Formula & Space group & Theory & Result \\
\hline
LaRhAl4 & Pmma & r²SCAN & unscreened Drude plasma frequency ħω_p 2.20 eV; lowest bare plasma energy over all polarisations 2.11 eV; energy of the lowest-lying plasmon 14.44 eV; solar absorptivity of the opaque material 43 %; visible transmittance T$_{vis}$ at a film thickness of 10 nm 16 %; hyperbolic spectral bandwidth Δ(ħω) 0.00 eV \\
Au2NiAl & P4/mmm & r²SCAN & unscreened Drude plasma frequency ħω_p 5.70 eV; lowest bare plasma energy over all polarisations 3.99 eV; energy of the lowest-lying plasmon 14.76 eV; solar absorptivity of the opaque material 38 %; visible transmittance T$_{vis}$ at a film thickness of 10 nm 17 %; hyperbolic spectral bandwidth Δ(ħω) 0.00 eV \\
CaMg2Pd2 & I4/mmm & r²SCAN & unscreened Drude plasma frequency ħω_p 5.69 eV; lowest bare plasma energy over all polarisations 5.28 eV; energy of the lowest-lying plasmon 7.94 eV; −Re(ε)/Im(ε) at a wavelength of 633 nm 1.3; solar absorptivity of the opaque material 29 %; visible transmittance T$_{vis}$ at a film thickness of 10 nm 40 % \\
MgSn & C2/m & r²SCAN & unscreened Drude plasma frequency ħω_p 7.16 eV; lowest bare plasma energy over all polarisations 5.45 eV; energy of the lowest-lying plasmon 13.01 eV; −Re(ε)/Im(ε) at a wavelength of 633 nm 0.11; solar absorptivity of the opaque material 29 %; visible transmittance T$_{vis}$ at a film thickness of 10 nm 13 % \\
tetragonal CaNi$_2$Sb$_2$ & I4/mmm, no. 139 & r²SCAN & unscreened Drude plasma frequency ħω_p 4.82 eV; lowest bare plasma energy over all polarisations 4.40 eV; energy of the lowest-lying plasmon 15.00 eV; solar absorptivity of the opaque material 48 %; visible transmittance T$_{vis}$ at a film thickness of 10 nm 34 %; hyperbolic spectral bandwidth Δ(ħω) 0.00 eV \\
Hf3Zr2Sb2 & C2/m & r²SCAN & unscreened Drude plasma frequency ħω_p 2.75 eV; lowest bare plasma energy over all polarisations 2.47 eV; energy of the lowest-lying plasmon 17.67 eV; solar absorptivity of the opaque material 47 %; visible transmittance T$_{vis}$ at a film thickness of 10 nm 26 %; hyperbolic spectral bandwidth Δ(ħω) 0.00 eV \\
orthorhombic YRh & Cmcm, no. 63 & r²SCAN & unscreened Drude plasma frequency ħω_p 2.24 eV; lowest bare plasma energy over all polarisations 1.80 eV; energy of the lowest-lying plasmon 10.17 eV; −Re(ε)/Im(ε) at a wavelength of 633 nm 0.02; solar absorptivity of the opaque material 41 %; visible transmittance T$_{vis}$ at a film thickness of 10 nm 18 % \\
tetragonal Sr$_2$MgZn$_2$ & P4/mbm, no. 127 & r²SCAN & unscreened Drude plasma frequency ħω_p 4.09 eV; lowest bare plasma energy over all polarisations 3.86 eV; energy of the lowest-lying plasmon 9.88 eV; −Re(ε)/Im(ε) at a wavelength of 633 nm 1.5; solar absorptivity of the opaque material 30 %; visible transmittance T$_{vis}$ at a film thickness of 10 nm 51 % \\
tetragonal Y$_2$Pd$_4$SnGe$_3$ & P$\bar{4}$m2, no. 115 & r²SCAN & unscreened Drude plasma frequency ħω_p 5.09 eV; lowest bare plasma energy over all polarisations 4.71 eV; energy of the lowest-lying plasmon 14.42 eV; −Re(ε)/Im(ε) at a wavelength of 633 nm 0.67; solar absorptivity of the opaque material 40 %; visible transmittance T$_{vis}$ at a film thickness of 10 nm 39 % \\
Ca4Ag3In & Pmm2 & r²SCAN & unscreened Drude plasma frequency ħω_p 3.67 eV; lowest bare plasma energy over all polarisations 3.01 eV; energy of the lowest-lying plasmon 10.14 eV; −Re(ε)/Im(ε) at a wavelength of 633 nm 1.0; solar absorptivity of the opaque material 30 %; visible transmittance T$_{vis}$ at a film thickness of 10 nm 43 % \\
V2MoRh9 & R3m & r²SCAN & unscreened Drude plasma frequency ħω_p 4.49 eV; lowest bare plasma energy over all polarisations 4.12 eV; energy of the lowest-lying plasmon 10.05 eV; −Re(ε)/Im(ε) at a wavelength of 633 nm 0.09; solar absorptivity of the opaque material 29 %; visible transmittance T$_{vis}$ at a film thickness of 10 nm 5 % \\
hexagonal Sc$_3$CoRu$_2$Ga$_3$ & P$\bar{6}$2m, no. 189 & r²SCAN & unscreened Drude plasma frequency ħω_p 3.41 eV; lowest bare plasma energy over all polarisations 2.82 eV; energy of the lowest-lying plasmon 14.43 eV; −Re(ε)/Im(ε) at a wavelength of 633 nm 0.03; solar absorptivity of the opaque material 40 %; visible transmittance T$_{vis}$ at a film thickness of 10 nm 24 % \\
tetragonal Zr$_3$Al$_2$ & P4$_2$/mnm, no. 136 & r²SCAN & unscreened Drude plasma frequency ħω_p 2.71 eV; lowest bare plasma energy over all polarisations 2.13 eV; energy of the lowest-lying plasmon 16.23 eV; solar absorptivity of the opaque material 46 %; visible transmittance T$_{vis}$ at a film thickness of 10 nm 32 %; hyperbolic spectral bandwidth Δ(ħω) 0.00 eV \\
orthorhombic SrMg$_4$Ga$_2$ & Cmmm, no. 65 & r²SCAN & unscreened Drude plasma frequency ħω_p 5.53 eV; lowest bare plasma energy over all polarisations 5.05 eV; energy of the lowest-lying plasmon 11.71 eV; −Re(ε)/Im(ε) at a wavelength of 633 nm 0.52; solar absorptivity of the opaque material 32 %; visible transmittance T$_{vis}$ at a film thickness of 10 nm 23 % \\
tetragonal La$_2$ScPd$_4$Ga$_3$ & P$\bar{4}$m2, no. 115 & r²SCAN & unscreened Drude plasma frequency ħω_p 3.58 eV; lowest bare plasma energy over all polarisations 1.76 eV; energy of the lowest-lying plasmon 11.66 eV; −Re(ε)/Im(ε) at a wavelength of 633 nm 0.25; solar absorptivity of the opaque material 40 %; visible transmittance T$_{vis}$ at a film thickness of 10 nm 34 % \\
MnPd7Te2 & I4/mmm & r²SCAN & unscreened Drude plasma frequency ħω_p 3.65 eV; lowest bare plasma energy over all polarisations 3.49 eV; −Re(ε)/Im(ε) at a wavelength of 633 nm 0.25; solar absorptivity of the opaque material 39 %; visible transmittance T$_{vis}$ at a film thickness of 10 nm 21 %; hyperbolic spectral bandwidth Δ(ħω) 0.00 eV \\
rhombohedral Sc$_3$C$_2$ & R$\bar{3}$m, no. 166 & r2SCAN+rVV10 & unscreened Drude plasma frequency ħω_p 2.04 eV; lowest bare plasma energy over all polarisations 0.34 eV; energy of the lowest-lying plasmon 6.55 eV; onset of interband transitions 0.53 eV; solar absorptivity of the opaque material 61 %; visible transmittance T$_{vis}$ at a film thickness of 10 nm 34 % \\
tetragonal PtCu$_3$ & I4/mmm, no. 139 & r²SCAN & unscreened Drude plasma frequency ħω_p 6.56 eV; lowest bare plasma energy over all polarisations 6.42 eV; −Re(ε)/Im(ε) at a wavelength of 633 nm 0.51; solar absorptivity of the opaque material 33 %; visible transmittance T$_{vis}$ at a film thickness of 10 nm 26 %; hyperbolic spectral bandwidth Δ(ħω) 0.00 eV \\
Ti2Ru3Si & Cmmm & r²SCAN & unscreened Drude plasma frequency ħω_p 2.35 eV; lowest bare plasma energy over all polarisations 1.97 eV; energy of the lowest-lying plasmon 19.77 eV; solar absorptivity of the opaque material 45 %; visible transmittance T$_{vis}$ at a film thickness of 10 nm 12 %; hyperbolic spectral bandwidth Δ(ħω) 0.00 eV \\
MgMnPt4Al2 & R-3m & r²SCAN & unscreened Drude plasma frequency ħω_p 6.80 eV; lowest bare plasma energy over all polarisations 6.51 eV; energy of the lowest-lying plasmon 18.83 eV; −Re(ε)/Im(ε) at a wavelength of 633 nm 0.84; solar absorptivity of the opaque material 32 %; visible transmittance T$_{vis}$ at a film thickness of 10 nm 42 % \\
rhombohedral Cu$_3$ZnSi & R$\bar{3}$m, no. 166 & r²SCAN & unscreened Drude plasma frequency ħω_p 4.68 eV; lowest bare plasma energy over all polarisations 4.36 eV; energy of the lowest-lying plasmon 14.66 eV; −Re(ε)/Im(ε) at a wavelength of 633 nm 0.88; solar absorptivity of the opaque material 30 %; visible transmittance T$_{vis}$ at a film thickness of 10 nm 22 % \\
tetragonal Sr$_2$MgCu$_2$ & P4/mbm, no. 127 & r²SCAN & unscreened Drude plasma frequency ħω_p 4.03 eV; lowest bare plasma energy over all polarisations 3.70 eV; energy of the lowest-lying plasmon 7.16 eV; −Re(ε)/Im(ε) at a wavelength of 633 nm 1.6; solar absorptivity of the opaque material 31 %; visible transmittance T$_{vis}$ at a film thickness of 10 nm 49 % \\
tetragonal TiPd$_9$Te$_2$ & P4/mmm, no. 123 & r²SCAN & unscreened Drude plasma frequency ħω_p 3.14 eV; lowest bare plasma energy over all polarisations 2.44 eV; −Re(ε)/Im(ε) at a wavelength of 633 nm 0.10; solar absorptivity of the opaque material 40 %; visible transmittance T$_{vis}$ at a film thickness of 10 nm 19 %; hyperbolic spectral bandwidth Δ(ħω) 0.00 eV \\
monoclinic NiPtSb & P2$_1$/m, no. 11 & r²SCAN & unscreened Drude plasma frequency ħω_p 5.40 eV; lowest bare plasma energy over all polarisations 4.63 eV; energy of the lowest-lying plasmon 16.79 eV; −Re(ε)/Im(ε) at a wavelength of 633 nm 0.02; solar absorptivity of the opaque material 43 %; visible transmittance T$_{vis}$ at a film thickness of 10 nm 26 % \\